Simulation summary

Calculations on the La2Y2Ge2O (100) surface (space group I4/mmm) (11.3-Å-thick slab) with HISS yield a computed band gap of 0.0 eV.

With r2SCAN, we obtain for the Ge_Al defect in ZrNbAlC (space group P63mc) (1 of 8 replaced) a density of states within about 0.4 eV of the Fermi level of 0.336 states/eV per atom.

With r2SCAN, we obtain for the Au_Pt defect in HfRhPtZn (space group I-4m2) (1 of 8 replaced) a substitution energy of 1.3 eV.

With N12, we obtain for the Sn_As defect in BaMg2As2O8 (space group R-3) (1 of 8 replaced) a net spin moment of the cell of 1 μB and a largest spin moment on one atom of 0.546 μB.

With PBEsol+D3(BJ), we obtain for the orthorhombic potassium cyanide (001) surface (space group Pmmn) (5.3-Å-thick slab) an ionization potential of 6.3 eV.

With SG4, we obtain for Sb6Te3Se (space group Pm) a volume of 29 Å³/atom.

Calculations on the H_i^{×} defect in YScNb2Ge2 (space group P4mm) (24-atom simulation cell) with r2SCAN-L yield a density of states within about 0.4 eV of the Fermi level of 0.668 states/eV per atom.

With PET-OMAD-S (machine-learned potential), we obtain for YSc5C2 (space group C2/m) a bulk modulus of 66 GPa.